Calculations on amorphous Lu50Zr31Hf19 oxide with DFT (r2SCAN) (remark: a learned potential made the glass) yield a low-frequency dielectric constant of 18.6.
With r2SCAN with HSE06's shift, we obtain for amorphous Si95P5 oxide (remark: a learned potential made the glass) a theoretical Tauc band gap of 7.59 eV and a refractive index (633 nm) of 1.464.
Calculations on glassy Y0.55Zr0.3Nb0.15Ox with r2SCAN with HSE06's shift (remark: a learned potential made the glass) yield a theoretical Tauc band gap of 4.52 eV and a refractive index (633 nm) of 2.086.
With r2SCAN with HSE06's shift, we obtain for glassy As–Te–Se (47 at.% As, 37 at.% Te and 16 at.% Se) (remark: a learned potential made the glass) a refractive index (1550 nm) of 4.103.
With r2SCAN+rVV10, we obtain for amorphous Zr29Bi21Pb19Te31 oxide (remark: a learned potential made the glass) a ρ of 6.520 g/cc, an E-modulus of 51.9 GPa, a ⟨CN_cation⟩ of 5.19, a bond length averaged over all bonds of 2.186 angstrom and a ΔE_form of -2.00 eV/atom.
With DFT (r2SCAN), we obtain for glassy Hf0.54Zr0.26Al0.15La0.05Ox (remark: a learned potential made the glass) a low-frequency dielectric constant of 18.7.
Calculations on glassy Si0.738C0.263:H (20 at.% H, 2.345 g/cc) with DFT (r2SCAN) (remark: a learned potential made the glass) yield a low-frequency dielectric constant of 14.2.
Calculations on amorphous Si65Ta35 oxide with a learned potential yield a ρ of 3.847 g/cc, an atomic density of 63.23 atoms/nm³ and a ⟨CN_cation⟩ of 4.411.
Calculations on glassy Al0.61Si0.34Ti0.05Ox with a learned potential yield a ρ of 2.663 g/cc, an atomic density of 77.85 atoms/nm³ and a ⟨CN_cation⟩ of 4.277.
With DFT (r2SCAN), we obtain for glassy Ti0.59Ba0.41Ox (remark: a learned potential made the glass) a low-frequency dielectric constant of 17.3.
Calculations on amorphous Ta94Si6 oxide with DFT (r2SCAN) (remark: a learned potential made the glass) yield a low-frequency dielectric constant of 16.7.
With DFT (r2SCAN), we obtain for glassy Si0.6Ba0.4Ox (remark: a learned potential made the glass) a low-frequency dielectric constant of 9.28.
With r2SCAN with HSE06's shift, we obtain for glassy Si0.54Na0.3Zr0.16Ox (remark: a learned potential made the glass) a theoretical Tauc band gap of 6.03 eV and a refractive index (633 nm) of 1.598.
With r2SCAN+rVV10, we obtain for glassy Ge–Sb–Se (19 at.% Ge, 27 at.% Sb and 54 at.% Se) (remark: a learned potential made the glass) a ρ of 5.021 g/cc, an E-modulus of 22.0 GPa, an average CN of 2.71, a bond length averaged over all bonds of 2.570 angstrom and a ΔE_form of -0.145 eV/atom.
With DFT (r2SCAN), we obtain for glassy In–Ge–Sb–Te (16 at.% In, 14 at.% Ge, 17 at.% Sb and 53 at.% Te) (remark: a learned potential made the glass) a low-frequency dielectric constant of 28.3.
With r2SCAN+D3, we obtain for amorphous As46S44.8Se9.2 (remark: a learned potential made the glass) an energy of formation per atom of -0.0510 eV/atom.
With r2SCAN with HSE06's shift, we obtain for glassy Si-Al-O-N (cation ratio Si:Al = 80:20, N/(N+O) = 0.44) (remark: a learned potential made the glass) a theoretical Tauc band gap of 5.24 eV and a refractive index (633 nm) of 1.767.
With r2SCAN with HSE06's shift, we obtain for amorphous Ge22Sb6Se72 (remark: a learned potential made the glass; this method failed a lab check: Tauc gap, between like materials) a theoretical Tauc band gap of 1.65 eV.
With DFT (r2SCAN), we obtain for glassy zirconium silicon oxide (Si/(Zr+Si) = 0.18) (remark: a learned potential made the glass) a low-frequency dielectric constant of 18.6.
Calculations on amorphous Si33Al28Mg23B16 oxynitride with 47% N with r2SCAN with HSE06's shift (remark: a learned potential made the glass) yield a theoretical Tauc band gap of 4.90 eV and a refractive index (633 nm) of 1.806.
With DFT (r2SCAN), we obtain for glassy Y-Si-O-N (cation ratio Y:Si = 83:17, N/(N+O) = 0.43) (remark: a learned potential made the glass) a low-frequency dielectric constant of 18.7.
With r2SCAN+rVV10, we obtain for glassy Al0.49Si0.26Ti0.13Hf0.12Ox (remark: a learned potential made the glass) a ρ of 3.834 g/cc, an E-modulus of 115 GPa, a ⟨CN_cation⟩ of 4.71, a bond length averaged over all bonds of 1.837 angstrom and a ΔE_form of -3.19 eV/atom.
Calculations on glassy Ge–As–Te–Se (15 at.% Ge, 9 at.% As, 26 at.% Te and 50 at.% Se) with DFT (r2SCAN) (remark: a learned potential made the glass) yield a low-frequency dielectric constant of 13.7.
With r2SCAN with HSE06's shift, we obtain for glassy Hf0.57La0.43Ox (remark: a learned potential made the glass) a theoretical Tauc band gap of 5.32 eV and a refractive index (633 nm) of 2.074.
Calculations on glassy Ge–Te–Se (28 at.% Ge, 60 at.% Te and 12 at.% Se) with r2SCAN+rVV10 (remark: a learned potential made the glass) yield a ρ of 5.223 g/cc, an E-modulus of 19.9 GPa, an average CN of 2.61, a bond length averaged over all bonds of 2.623 angstrom and a ΔE_form of 0.0151 eV/atom.
With r2SCAN+rVV10, we obtain for glassy In0.61Zn0.24W0.15Ox (remark: a learned potential made the glass) a ρ of 6.823 g/cc, an E-modulus of 95.9 GPa, a ⟨CN_cation⟩ of 5.36, a bond length averaged over all bonds of 2.085 angstrom and a ΔE_form of -1.85 eV/atom.
Calculations on glassy Ge–Si–S (26 at.% Ge, 10 at.% Si and 64 at.% S) with hybrid DFT (HSE06) (remark: a learned potential made the glass) yield a theoretical electronic gap not counting tail states of 2.91 eV.
Calculations on glassy Nb0.25Te0.75Ox with r2SCAN+rVV10 (remark: a learned potential made the glass) yield a ρ of 5.274 g/cc, an E-modulus of 52.6 GPa, a ⟨CN_cation⟩ of 4.47, a bond length averaged over all bonds of 1.966 angstrom and a ΔE_form of -1.58 eV/atom.
With r2SCAN with HSE06's shift, we obtain for amorphous Al29Pb25Te46 oxide (remark: a learned potential made the glass) a theoretical Tauc band gap of 3.76 eV and a refractive index (633 nm) of 2.063.
With DFT (r2SCAN), we obtain for melt-quenched amorphous Fe–B (86 at.% Fe and 14 at.% B) (remark: a learned potential made the glass) a ρ of 7.448 g/cc, an average CN of 12.4, a bond length averaged over all bonds of 2.507 angstrom and a ΔE_form of 0.0691 eV/atom.
Calculations on glassy Zn0.67Ge0.25In0.08Ox with DFT (r2SCAN) (remark: a learned potential made the glass) yield a low-frequency dielectric constant of 11.4.
With r2SCAN+rVV10, we obtain for amorphous Ge24As10Te58Se8 (remark: a learned potential made the glass) a ρ of 5.247 g/cc, an E-modulus of 19.4 GPa, an average CN of 2.61, a bond length averaged over all bonds of 2.623 angstrom and a ΔE_form of 0.0446 eV/atom.